KNaTiO₃ (space group C2/c, no. 15), +1.5% uniaxial strain along [010] / PET-OMAD-S (machine-learned potential) / energy relative to the unstrained cell: 0.777 meV/atom / uniaxial stress, positive in tension: 1.150 GPa
Cr₂O₃ (space group R3̄c, no. 167), +1% biaxial strain in the (11-20) plane / rigid-ion Morse (force field) / energy relative to the unstrained cell: 2.385 meV/atom / mean in-plane stress, positive in tension: 3.833 GPa
WTi2VO8 (space group C222), +1.2% uniaxial strain along [010] / SevenNet-0 (machine-learned potential) (remark: doubtful: it relaxed to a cell whose proportions differ from the given one's by over 8%) / energy relative to the unstrained cell: 0.511 meV/atom / uniaxial stress, positive in tension: 1.120 GPa
WMo₂C₃ (space group P6̄m2, no. 187), +2% uniaxial strain along [1-100] / PET-MAD-S 1.6 (machine-learned potential) / energy relative to the unstrained cell: 6.062 meV/atom / uniaxial stress, positive in tension: 9.486 GPa
ScNbO₄ (space group Cmmm, no. 65), +1.5% uniaxial strain along [010] / PET-OMat-S (machine-learned potential) / energy relative to the unstrained cell: 1.973 meV/atom / uniaxial stress, positive in tension: 3.353 GPa
A15 Cr₃Ge, +1% biaxial strain in the (001) plane / PET-OMAD-S (machine-learned potential) / energy relative to the unstrained cell: 3.361 meV/atom / mean in-plane stress, positive in tension: 4.614 GPa
In3GaN4 (space group Cm), +1.2% biaxial strain in the (100) plane / GGA-PBEsol / energy relative to the unstrained cell: 3.315 meV/atom / mean in-plane stress, positive in tension: 3.160 GPa
CdZn₃S₂Se₂ (space group Cmm2, no. 35), +2.4% biaxial strain in the (100) plane / Stillinger-Weber (force field) / energy relative to the unstrained cell: 10.04 meV/atom / mean in-plane stress, positive in tension: 2.934 GPa
WC-type NbN (space group P-6m2), +1.2% shear strain between [1-100] and [11-20] / PET-OMat-S (machine-learned potential) / energy relative to the unstrained cell: 0.882 meV/atom / shear stress: 2.258 GPa
As₃N₅ (space group Imm2, no. 44), +1.2% biaxial strain in the (100) plane / SevenNet-0 (machine-learned potential) / energy relative to the unstrained cell: 1.427 meV/atom / mean in-plane stress, positive in tension: 1.572 GPa
AlSb (space group Cmcm, no. 63), +1.5% uniaxial strain along [010] / PET-OMat-S (machine-learned potential) / energy relative to the unstrained cell: 0.964 meV/atom / uniaxial stress, positive in tension: 0.795 GPa
Co₂GeS₂Se (space group P2₁, no. 4), -1.2% biaxial strain in the (010) plane / GGA-PBEsol / energy relative to the unstrained cell: 5.174 meV/atom / mean in-plane stress, positive in tension: -4.808 GPa